Simulation summary

crystal, space group, system, functional, remark, result
ZrMnGa5, P4/mmm, "Na substituting for Zr, 1 in 4", r2SCAN meta-GGA, -, density of electronic states g(E) within roughly 0.4 eV on either side of the Fermi level 0.389 states/eV per atom; spin polarization near the Fermi level -17.16 %; total spin magnetic moment of the cell 9.864 μ_B; maximum local spin moment 2.905 μ_B
Pd4Au3Sn, I4/mmm, "(100) surface, 4.2 Å film", HSE06 hybrid DFT, doubtful, density of electronic states g(E) within roughly 0.2 eV on either side of the Fermi level 0.409 states/eV per atom
AlPt6Y2, -, "(001)-oriented film, thickness t ≈ 12 Å (ordered-cell indices), Cu substitution at the outermost Pt sites", DFT (PBEsol), -, density of electronic states g(E) within roughly 0.2 eV on either side of the Fermi level 0.426 states/eV per atom
monoclinic GaIn7As6Sb2, Pm, -, vdW-DF3-opt1, -, computed energy gap between occupied and unoccupied states 0.000 eV
orthorhombic RbC (010) surface, Pnma, t_film = 4.7 Å, HISS+SOC, -, electron affinity 0.39 eV
TaNbCN, P63mc, "neutral Nb-on-Ta antisite, 32-atom cell, from the pure elements", PET-MAD-S 1.6 (machine-learned potential), -, E_form 0.06 eV
triclinic Ga2Lu2B4O11N, P1, -, vdW-DF-C09, -, computed energy gap between occupied and unoccupied states 0.954 eV
trigonal Zn4Cd2S3Te3, P3m1, -, r2SCAN0, -, computed widest band gap in the vicinity of the Fermi level 1.719 eV; computed energy gap between occupied and unoccupied states 1.719 eV